First-principles data

We ran r2SCAN+rVV10 on a Pt(111)/La-terminated X1 oxyorthosilicate-structured La2SiO5(010) stack (remark: this method failed a lab check: a work of adhesion's change between two substrates) and found that its work of separation is 1.12 J/m², its work of adhesion (at most twice the metal's surface energy) is 1.12 J/m² and its contact angle is 118 degrees.
We ran r2SCAN+rVV10 on orthorhombic Sb2S3(100)/tetragonal HgCdTe2(100) [zincblende (110)] and found that its work of separation is 0.21 J/m², its shortest distance across is 2.72 Å and its interface dipole is 0.06 eV.
When trigonal SiTe2(10-10)/monoclinic LaVO4(001) is calculated with r2SCAN+rVV10 (remark: this method failed a lab check: work of separation), the work of separation is 0.28 J/m².
When hexagonal SrP(10-10)/tetragonal CuInS2(101) is calculated with r2SCAN+rVV10, the work of separation is 1.32 J/m², the shortest distance across is 2.63 Å and the interface dipole is -2.32 eV.
When cubic MgAl2O4(111)/hexagonal MoS2(0001) is calculated with r2SCAN+rVV10, the work of separation is 0.91 J/m², the shortest distance across is 2.33 Å and the interface dipole is -0.90 eV.
We ran r2SCAN+rVV10 on C2/c SrSiO3(11-1) on F-43m ZnTe(110) and found that its work of separation is 0.59 J/m², its shortest distance across is 1.97 Å and its interface dipole is -1.01 eV.
We ran r2SCAN+rVV10 on a Pt(111)/TiO2(110) (brookite type) stack (remark: this method failed a lab check: a work of adhesion's change between two substrates) and found that its work of separation is 0.82 J/m², its work of adhesion (at most twice the metal's surface energy) is 0.82 J/m² and its contact angle is 128 degrees.
We ran r2SCAN+rVV10 on Pnma InSbS3(001) on Fm-3m K2Te(111) and found that its work of separation is 0.20 J/m², its shortest distance across is 3.15 Å and its interface dipole is 0.86 eV.
When Im-3m Fe(110) on Im-3m Ra(110) is calculated with r2SCAN+rVV10, the work of separation is 2.00 J/m², the shortest distance across is 3.01 Å and the contact potential is 2.70 eV.
When Pd(111) on Ta2O5(110) (B-type pentoxide structure) is calculated with r2SCAN+rVV10 (remark: this method failed a lab check: a work of adhesion's change between two substrates), the work of separation is 1.23 J/m², the work of adhesion (at most twice the metal's surface energy) is 1.23 J/m² and the contact angle is 110 degrees.
When trigonal Ni2In3(10-10)/rhombohedral CdCN2(01-12) is calculated with r2SCAN+rVV10 (remark: this method failed a lab check: work of separation), the work of separation is 1.01 J/m².
When cubic V3Sb(100)/cubic NbC(100) is calculated with r2SCAN+rVV10, the work of separation is 2.86 J/m², the shortest distance across is 1.94 Å and the contact potential is -0.11 eV.
When hexagonal Ti2AlN(0001)/tetragonal Ba4As2O(101) is calculated with r2SCAN+rVV10 (remark: this method failed a lab check: work of separation), the work of separation is 1.69 J/m².
When orthorhombic Mo2C(111)/tetragonal Ta2Si(101) is calculated with r2SCAN+rVV10, the work of separation is 4.96 J/m², the shortest distance across is 2.25 Å and the contact potential is 0.06 eV.
We ran r2SCAN+rVV10 on tetragonal Ga2Te5(101)/rhombohedral CaCN2(11-20) and found that its work of separation is 0.47 J/m², its shortest distance across is 1.96 Å and its interface dipole is 1.26 eV.
We ran r2SCAN+rVV10 on P63/mmc SrIn2P2(0001) on P-3m1 SrMg2N2(0001) and found that its work of separation is 1.10 J/m², its shortest distance across is 2.20 Å and its interface dipole is 1.63 eV.
We ran r2SCAN+rVV10 on a Be(0001)/Co-terminated FeSi-structured CoSi(111) stack and found that its work of separation is 2.95 J/m², its work of adhesion (at most twice the metal's surface energy) is 2.95 J/m², its contact angle is 61 degrees and its spacing is 1.37 Å.
When cubic ScAl3(110)/tetragonal InGaP2(100) [zincblende (110)] is calculated with r2SCAN+rVV10 (remark: this method failed a lab check: work of separation), the work of separation is 1.91 J/m².
When P4/mmm CoPt(101) on P63/mmc Ru(0001) is calculated with r2SCAN+rVV10, the work of separation is 5.00 J/m², the shortest distance across is 2.63 Å and the contact potential is -0.06 eV.
When hexagonal Ti2GaN(0001)/cubic CsCl(110) is calculated with r2SCAN+rVV10 (remark: this method failed a lab check: work of separation), the work of separation is 0.64 J/m².
When cubic LaPd3(100)/tetragonal TiGa3(001) is calculated with r2SCAN+rVV10, the work of separation is 3.71 J/m², the shortest distance across is 2.50 Å and the contact potential is 0.10 eV.
When P63/mmc MoSe2(0001) on P-4m2 CdZnTe2(100) [zincblende (110)] is calculated with r2SCAN+rVV10, the work of separation is 0.22 J/m², the shortest distance across is 3.51 Å and the interface dipole is 0.02 eV.
When a Sr(111)/α-MoB-structured WB(112) stack is calculated with r2SCAN+rVV10, the work of separation is 2.14 J/m², the work of adhesion (at most twice the metal's surface energy) is 0.86 J/m², the contact angle is 0 degrees and the spacing is 2.35 Å.
When cubic BeTe(110)/orthorhombic Bi2MoO6(100) is calculated with r2SCAN+rVV10, the work of separation is 1.14 J/m², the shortest distance across is 1.56 Å and the interface dipole is 0.55 eV.
When a Li(110)/ZrO2-terminated cubic perovskite-structured BaZrO3(001) stack is calculated with r2SCAN+rVV10 (remark: this method failed a lab check: a work of adhesion's change between two substrates), the work of separation is 1.13 J/m², the work of adhesion (at most twice the metal's surface energy) is 1.10 J/m² and the contact angle is 0 degrees.
When P63/mmc V2AlC(0001) on P63/mmc Ta3AlC2(0001) is calculated with r2SCAN+rVV10, the work of separation is 5.40 J/m², the shortest distance across is 2.57 Å and the contact potential is -0.27 eV.
When cubic Ti3AlN(100)/tetragonal NaMgAs(001) is calculated with r2SCAN+rVV10 (remark: this method failed a lab check: work of separation), the work of separation is 0.62 J/m².
When tetragonal Mo2N(001)/cubic Sc2O3(100) is calculated with r2SCAN+rVV10 (remark: this method failed a lab check: work of separation), the work of separation is 1.63 J/m².
When orthorhombic YGe(111)/orthorhombic TaB(111) is calculated with r2SCAN+rVV10, the work of separation is 2.91 J/m², the shortest distance across is 2.13 Å and the contact potential is -0.66 eV.
We ran r2SCAN+rVV10 on cubic ZnS(110)/cubic Cu2O(110) and found that its work of separation is 0.88 J/m², its shortest distance across is 2.02 Å and its interface dipole is 0.25 eV.
We ran r2SCAN+rVV10 on trigonal ZrS2(0001)/orthorhombic GeSe(100) and found that its work of separation is 0.33 J/m², its shortest distance across is 3.23 Å and its interface dipole is 0.73 eV.
We ran r2SCAN+rVV10 on Pm-3m NdHg(111) on P63/mmc Co(0001) and found that its work of separation is 2.75 J/m², its shortest distance across is 2.62 Å and its contact potential is -1.05 eV.